Calculated properties

monoclinic HfO₂, (N_O–N_O) defect complex, charge -1, spin 1/2, on the O site with 4 Hf at a mean 2.20 Å and the O site with 4 Hf at a mean 2.20 Å, about Ci symmetry, nucleus: O with 3 Hf at 2.04 to 2.15 Å, 2.97 Å from the atom with the most spin, mean of 2 alike / HSE06 (remark: this charge is never the stable one) / a_iso(¹⁷O): -2.33 MHz / A_dip(¹⁷O) (A∥ = A_iso + 2A_dip): -2.11 MHz / ¹⁷O quadrupolar coupling constant C_Q: -0.74 MHz / asymmetry parameter η: 0.67 / net unpaired spin inside the atomic Voronoi polyhedron: 0.013 electrons / net p-electron spin within the atom's projector augmented-wave sphere: 0.010 electrons
alpha-quartz SiO₂, point defect Be_Si, charge -1, spin 1/2, about C1 symmetry, nucleus: O with 1 Si at 1.61 Å and 1 Be at 1.65 Å, with the most spin / r2SCAN on HSE06 geometries (remark: in a test radical the isotropic part was over 25% off the all-electron value) / a_iso(¹⁷O): -64.3 MHz / A_dip(¹⁷O) (A∥ = A_iso + 2A_dip): -75.8 MHz